Calculated properties

Ni_Si in TaSi₂(10-12) (Si termination, depth 4.2 Å) was studied in RPBE on rescaled rev-vdW-DF2 geometries (remark: the same calculation in rev-vdW-DF2 missed its lab check on pure metals), where its substitutional formation energy referenced to ferromagnetic solid Ni and to solid Si equals 0.96 eV.
The reaction H2O(g) → OH* + H* (dissociative adsorption) at neighbouring atoms of two dimers in one row (bare Si and bare Si) on otherwise H-covered Si(001)-2×1 (2.36 nm² cell) was studied in ωB97M-V//r2SCAN+rVV10 (remark: not checked against measurements), where its adsorption energy before reaction, E(adsorbed) − E(separated) equals -0.97 eV and its ΔE_rxn from the separated reactants to the product equals -3.23 eV.
a Si_3≡Si• centre near the interface of SiO₂ on Si₀.₇₅Ge₀.₂₅(001) strained to Si (0.8 Å into the Si0.75Ge0.25 from interface 2, total charge 0, reaction: Si• + H2O → Si-OH + H) was studied in HISS + transition-state theory with a kT/h prefactor (remark: one path at one site in one model; the bonds that change differ from those named; the released atom ends up bonded, not free; the reactants have a lower arrangement; not checked against measurements), where its log₁₀ of the forward reaction rate (s⁻¹) including zero-point energy at 125 °C equals 2.2 and its log₁₀ of the forward reaction rate (s⁻¹) including zero-point energy at 400 °C equals 6.8.
Within r2SCAN with semicore states, an O atom (bonded to 1 In and 2 Ga at 1.78 to 2.05 Å) in InGaZnO₄ quenched into the amorphous state at 270 K ps⁻¹ (defect-free, quenched sample 8) (remark: such values missed their lab check; a learned potential made the glass; the sign means little, as η is near 1) is found to have an electric quadrupole coupling constant C_Q of the O-17 nucleus of -5.27 MHz.
the gas-phase reaction PtO → Pt + O was studied in ωB97M(2)//PBE0-D3(BJ) (remark: not checked against measurements; spin-orbit coupling is treated only roughly; a ground state's spin is unsure), where its reaction enthalpy at 298 K equals 359.7 kJ mol⁻¹.
An In atom (bonded to 5 O; 3.29 Å from the defect) at interstitial H (charge -1; as H on metal; nearest metals Ga at 1.6 Å, Ga at 2.1 Å, Zn at 2.9 Å, Ga at 3.2 Å and Ga at 3.2 Å) in amorphous oxide with a metal composition of In:Ga:Zn = 2:1:2 was studied in HSE06 on r2SCAN geometries (remark: such values missed their lab check, which had only other elements; a learned potential made the glass; usually not the lowest form at this charge), where its ¹¹⁵In nuclear quadrupole coupling constant (C_Q) equals 296 MHz.
Within ωB97M-V//ωB97X-D3(BJ), the gas-phase dissociative electron attachment e⁻ + nPrSH → C2H5 + CH2SH⁻ (parent molecule: 1-propanethiol) (remark: not checked against measurements) is found to have a thermochemical reaction threshold ΔE(0 K) of 2.94 eV.
The reaction Al(OH)* + F* + H2O(g) → Al(OH)2* + HF(g) at a top Al atom (originally bonded to 3 O and 3 F) on fluorinated α-Al₂O₃(0001) with 15.3 F/nm² (1.37 nm² cell) was studied in HSE06-D3(BJ)//r2SCAN+rVV10 (remark: not checked against measurements), where its reaction energy ΔE for taking up the ligand equals 0.24 eV.
Within LAK on r2SCAN geometries, 3C-SiC:In (F-43m, 1.56% of Si sites, [In] = 7.6×10²⁰ cm⁻³) (periodic array of neutral dopants, at the undoped r2SCAN lattice, no spin-orbit coupling) (remark: not checked against measurements; its carriers are neither clearly free nor bound; the valence band edge is ill-defined) is found to have a calculated mean energy of the majority-spin in-gap impurity band above the valence band maximum of 0.07 eV, a calculated lower edge of the majority-spin in-gap impurity band relative to the VBM of 0.00 eV, a calculated upper edge of the majority-spin impurity band in the gap, measured from the valence band maximum of 0.14 eV, a fractional occupation of the majority-spin impurity band in the band gap of 98 %, a percentage indium character of the dopant-induced in-gap band in the majority spin channel of 10 % and a degree of localisation of the majority-spin in-gap impurity band on the atoms neighbouring In of 25 %.
Within HSE06-D3(BJ)//r2SCAN+rVV10, the reaction O-H* + HfCp(NMe2)3 → O-Hf(C5H5)(NMe2)2* + HNMe2 (HfCp(NMe2)3 = (cyclopentadienyl)tris(dimethylamido)hafnium) at a full inhibitor layer of 2,2,6,6-tetramethyl-3,5-heptanedione (enol) (bound by Hthd + OH* → C11H19O2* + H2O; 1.7 per nm²), less one molecule per cell, on amorphous HfO₂ with 6.7 OH/nm² (1.19 nm² cell) (remark: not checked against measurements; one patch of a glass that a learned potential made) is found to have a transition-state energy relative to the separated reactants of -1.09 eV, an activation barrier from the adsorbed state of 0.25 eV, a change in transition-state energy due to the inhibitor (inhibited − uninhibited, most favorable site on each) of 0.65 eV, a ΔEr for forming the adsorbed products from the non-interacting reactants of -1.85 eV and an overall energy change of reaction from isolated reactants to isolated products of -1.69 eV.
Within harmonic transition-state theory on RPBE//rev-vdW-DF2, the reaction chain-C6* → CCCCC* + C* on Al-terminated Al3Ti(110) (chain-C6: a chain of bare carbon atoms) (remark: the barrier may be too low, as DFT didn't follow the whole path) is found to have a log10 of the forward rate constant in s⁻¹ at 200 °C of -1.1, a log10 of the forward rate constant in s⁻¹ at 300 °C of 1.3, a log10 of the forward rate constant in s⁻¹ at 400 °C of 3.1 and a common logarithm of the rate constant of the back reaction in s⁻¹ per site, at 300 °C and unit coverages of 5.8.
Within RPBE//r2SCAN+rVV10, an inhibitor layer of 1-hexyne (bound by BuCCH → C6H9* + ½ H2) on bare TiN(100) slab (1.78 nm² cell) (remark: r2SCAN+rVV10 missed its lab check on layers' densities and losses; its electronic state is in doubt) is found to have a reaction energy per added molecule from 3.9 to 4.5 per nm² of 1.04 eV and a reaction energy per added molecule from 4.5 to 5 per nm² of -0.53 eV.
Within DD-RSH-CAM, Y on In's site in zinc-blende InAs (F-43m) (remark: this method missed its lab check) is found to have a stable dopant charge state q (the only one) of 0.00 e.
The reaction O-H* + Ru(EtCp)2 → O-Ru(EtCp)* + EtCpH (Ru(EtCp)2 = bis(ethylcyclopentadienyl)ruthenium) on amorphous Si₂N₂O (1.7 NH₂/nm², 3.4 OH/nm², 3.4 NH/nm²) (1.18 nm² cell) was studied in r2SCAN+rVV10 (remark: one patch of a glass that a learned potential made; the slab has a lower form), where its H–C separation at the saddle point for the bond that forms equals 1.18 angstrom, its Ru–O separation at the saddle point for the bond that forms equals 2.80 angstrom, its dTS(O–H) of the bond cleaved in the reaction equals 1.59 angstrom and its lower bound on the imaginary frequency of the transition state equals 316 cm⁻¹.
Within optB88-vdW//r2SCAN+rVV10, the reaction SiH2(NEt2)2 → C8H21N2Si* + H* (by C-H scission; SiH2(NEt2)2 = bis(diethylamino)silane) on clean (0001) facet of Ru (1.57 nm² cell) (remark: r2SCAN+rVV10 missed its lab check on barriers; a lower path may exist; other bonds change too) is found to have a transition-state energy relative to the separated reactants of -2.80 eV and a largest barrier from a minimum on the path itself of 0.74 eV.
the gas-phase reaction Si(CH3)2(N(CH3)2)2 + HOSiH2OSiH2OH → Si(CH3)2(N(CH3)2)(OSiH2OSiH2OH) + HN(CH3)2 (path: proton relay through the neighboring OH; second reactant: a molecular model of a pair of neighbouring silanols; surface modeled: silica) was studied in ωB97X-D3(BJ), where its activation entropy at 298 K and 1 bar relative to the separated reactants on the singlet surface equals -273.7 J/(mol K) and its ΔZPE‡ (singlet, relative to separated reactants) equals 14.6 kJ mol⁻¹.
InAs (F-43m) with Si on 3.7% of the In sites (6.6×10²⁰ cm⁻³) (periodic array of neutral dopants, at the undoped r2SCAN+rVV10 lattice, no spin-orbit coupling) was studied in TASK on r2SCAN geometries (remark: the same calculation in HSE06 missed its lab check; the sampled k-points may miss some valleys), where its optical (conductivity) effective mass of electrons equals 0.284 mₑ and its unscreened free-carrier plasma energy equals 1.79 eV.
Within PBE0-D3(BJ)//ωB97X-D3(BJ), the reaction RhOF(g) + e⁻ → RhO(g) + F⁻(g) (remark: not checked against measurements) is found to have a thermochemical reaction threshold ΔE(0 K) of 0.78 eV.
Within LAK on r2SCAN geometries, an In atom (bonded to 5 O; to 6 O without the defect; 3.61 Å from the defect) at interstitial H (charge -1; as a hydroxyl; nearest metals Ga at 2.5 Å, In at 2.7 Å, Ga at 2.8 Å, In at 3.0 Å and Zn at 3.1 Å) in amorphous oxide with a metal composition of In:Ga:Zn = 1:1:2 (remark: such values missed their lab check, which had only other elements; a learned potential made the glass; the structure isn't a minimum in HSE06; metals trap two of the electrons, and in HSE06 such forms are almost never as stable as charge +1; includes a lasting rearrangement of the glass) is found to have a ¹¹⁵In nuclear quadrupole coupling constant (C_Q) of 263 MHz.
Within PBEsol, wurtzite GaN containing 12.5 at.% boron relative to total cations (stress-free, one quasi-random Ga42B6N48 cell, uniform polarization reversal through the layered hexagonal structure) (remark: not checked against measurements) is found to have a ferroelectric switching barrier of 405.5 meV per formula unit and an energy of the polarization-reversed state with respect to the starting state, for a fixed dopant arrangement of 0.8 meV per formula unit.
Within ωB97M-V//ωB97X-D3(BJ), the gas-phase dissociation AlMe(iPr)⁺ → Al(iPr)⁺ + CH3 (remark: not checked against measurements) is found to have a fragmentation energy at 0 K of 3.04 eV.
Within r2SCAN-D4/SMD//B3LYP-D4, aqueous Ge-H scission on germanium (Ge(GeH₃)₂F-H cluster) with F⁻ as the etching species (3 further explicit waters, etchant at 1 mol/L, associative path) (remark: this method missed its lab check; no saddle was found, so a constrained structure stands in for it; in ωB97M-V/SMD it lies below a neighboring minimum, so is no barrier from that side) is found to have a G(TS1) − G(separated reactants) for Ge–F formation at 25 °C of 30.0 kJ mol⁻¹.
isolated Co atom on a suspended pristine GaS monolayer was studied in rev-vdW-DF2 on r2SCAN+rVV10 geometries (remark: the same calculation in r2SCAN+rVV10 missed its lab check), where its maximum binding energy over all sites, relative to the free atom (positive = bound) equals 3.74 eV and its energy at the top of the pass-through barrier, relative to the atom far from the sheet equals -1.93 eV.
Within r2SCAN+rVV10 on rescaled r2SCAN geometries, one fluorine atom captured by a single vacancy in tungsten (Im-3m) (F next to 5 W, including the vacancy's formation, F taken from HF with release of H2) (remark: not checked against measurements) is found to have a dissolution energy neglecting zero-point vibrations of 5.07 eV and a solution energy including r2SCAN zero-point energy of 4.99 eV.
The etch step (*O)3SiBr + HF(g) + H2O(g) → (*O)2SiBrF + *OH + H2O(g) (HF breaking the Si-O back bond, with H2O as the proton's relay) on α-cristobalite SiO₂(101) slab terminated by 4.9 single Si–OH groups per nm² of surface (1.63 nm² cell) was studied in r2SCAN+rVV10 (remark: this method missed its lab check on barriers), where its activation energy from the adsorbed state equals 1.44 eV, its transition-state energy relative to the separated reactants equals 0.04 eV and its activation barrier in the backward direction from an intermediate equals 0.36 eV.
Within r2SCAN+rVV10, rocksalt AlN co-doped with 8.33% Be on the cation sublattice and 8.33% O on the anion sublattice (stress-free, one quasi-random Al44Be4N44O4 cell) is found to have an effective coordination number of Al of 6.0, a mean interatomic distance from Al to its bonded neighbors of 2.007 angstrom, an effective coordination number of Be of 3.6, a mean interatomic distance from Be to its bonded neighbors of 1.819 angstrom, an effective coordination number of N of 5.8 and a mean interatomic distance from N to its bonded neighbors of 1.995 angstrom.
Within ωB97X-D3(BJ), gaseous CoCp(PH3)⁻ (doublet, anion of: (cyclopentadienyl)(phosphine)cobalt) is found to have a stockholder (Hirshfeld) charge on Co of -0.20 e, a cyclopentadienyl Hirshfeld charge q(Cp) of -0.56 e, a phosphine ligand charge (Hirshfeld) of -0.24 e, an unpaired spin population on cobalt from Hirshfeld analysis of 1.14, a Hirshfeld spin population on the Cp ligand of 0.01 and a Hirshfeld ρ_spin(PH₃) of -0.15.
CH₃N(CH₃)CH₂C(CH₃)(O)O* → CH₃N(CH₃)CHC(CH₃)(O)O* + H* on Cu(111) was studied in RPBE//rev-vdW-DF2 (remark: not checked against measurements), where its reaction energy with each species adsorbed separately equals 0.57 eV.
Within r2SCAN+rVV10, a free-standing ZrO₂ slab (parent phase: antipolar orthorhombic Pbca, orientation: (010), cation layers: 6) (indexed on a 10.1 × 5.3 × 5.1 Å cell, bare) (remark: not checked against measurements) is found to have a mean cation–anion bond length in cation layer 1 (numbered from the surface, average of the two faces) of 2.061 angstrom, a mean cation–anion bond length in cation layer 2 (numbered from the surface, average of the two faces) of 2.141 angstrom and a mean cation–anion bond length in cation layer 3 (numbered from the surface, average of the two faces) of 2.149 angstrom.
An O atom (bonded to 1 In and 3 Zn; 2.72 Å from the defect) at an O vacancy (charge +2; the missing O was bonded to 1 In and 3 Zn; nearest metals Zn at 2.1 Å, In at 2.2 Å, Zn at 2.3 Å, Zn at 2.4 Å and In at 3.4 Å) in amorphous In-Zn oxide (In:Zn = 1:3) was studied in r²SCAN (remark: not checked against measurements; a learned potential made the glass; includes a lasting rearrangement of the glass; without the cell's charged background, about 0.2 eV higher per unit of positive charge; with the core hole its sign may differ), where its O 1s XPS binding energy shift (initial-state approximation) referenced to the mean of all O sites in the defect-free film equals 0.36 eV and its O 1s binding energy shift without final-state effects, relative to the same atom in the absence of the defect equals 0.44 eV.
Within HSE06, the Pt interstitial in 4H-silicon carbide (P6₃mc) (net spin 0 μB at charge +2 and 1 μB at charge +1) (remark: such values missed their lab check) is found to have a spectral width of the emission at T = 0 K (e⁻ capture, initial q = +2) of 0.29 eV.
Within r2SCAN+rVV10, tetragonal (P42/nmc) ZrO2 with Y on 12.5% of the cation sites, Ge on 6.25% of the cation sites and compensating vacancies on 3.12% of the O sites (stress-free, one quasi-random Zr26Y4Ge2O62 cell) (remark: not checked against measurements) is found to have a pseudocubic lattice parameter, shortest axis of 5.105 angstrom, an intermediate pseudocubic lattice constant of 5.131 angstrom and a largest pseudocubic lattice parameter of 5.154 angstrom.